crystal	symmetry	system	theory	remark	result
PtNi2Cu3	Amm2	+1.12% shear strain between [001] and [100]	EAM (force field)	-	strain-induced change in total energy 0.202 meV/atom; σ_shear 0.500 GPa
orthorhombic antiperovskite Sr3SiO	-	strained +2.25% in shear between [010] and [001]	PET-OMAD-S (machine-learned potential)	-	strain-induced change in total energy 1.479 meV/atom; σ_shear 0.806 GPa
layered lithium chromium oxide	-	ε_[0001] = -1.6%, uniaxial	MACE-MPA-0 (machine-learned potential)	not the ground state	strain-induced change in total energy 1.222 meV/atom; uniaxial tensile stress (negative in compression) -2.565 GPa
tetragonal Pt8Al	#139	ε_[001] = -3%, uniaxial	SevenNet-0 (machine-learned potential)	-	strain-induced change in total energy 2.169 meV/atom; uniaxial tensile stress (negative in compression) -1.418 GPa
trigonal V2MoO6	#162	biaxially strained by +1.2% in the (0001) plane	CHGNet 0.3.0 (machine-learned potential)	-	strain-induced change in total energy 1.791 meV/atom; average in-plane stress (σ_xx + σ_yy)/2 (tensile > 0) 2.166 GPa
triclinic C8H9NSe	#2	+1.5% (001) biaxial strain, out-of-plane dimension fixed	rVV10	-	strain-induced change in total energy 0.365 meV/atom; average in-plane stress (σ_xx + σ_yy)/2 (tensile > 0) 0.373 GPa
Ta5Pd2	I4/mmm	+3.6% uniaxial strain along [100]	r2SCAN	doubtful	strain-induced change in total energy 10.37 meV/atom
tetragonal Zr5Ni4Al	#83	ε_[110] = +0.8%, uniaxial	MACE-MPA-0 (machine-learned potential)	-	strain-induced change in total energy 0.275 meV/atom; uniaxial tensile stress (negative in compression) 0.638 GPa
rhombohedral Ga4Al3P3Sb4	#160	+1.6% (0001) biaxial strain, out-of-plane dimension fixed	SevenNet-0 (machine-learned potential)	-	strain-induced change in total energy 4.204 meV/atom; average in-plane stress (σ_xx + σ_yy)/2 (tensile > 0) 1.606 GPa
Nb3VO10	P1	+1.6% biaxial strain in the (001) plane, other dimensions held	r2SCAN	-	strain-induced change in total energy 4.424 meV/atom; average in-plane stress (σ_xx + σ_yy)/2 (tensile > 0) 4.188 GPa
M'-type lutetium tantalate	-	biaxially strained by +0.75% in the (010) plane	PET-MAD-S 1.6+D3(BJ) (machine-learned potential)	-	strain-induced change in total energy 1.460 meV/atom; average in-plane stress (σ_xx + σ_yy)/2 (tensile > 0) 2.616 GPa
orthorhombic Rb3ReO4	#44	ε_[001] = +2.4%, uniaxial	PBEsol	-	strain-induced change in total energy 0.815 meV/atom; uniaxial tensile stress (negative in compression) 0.597 GPa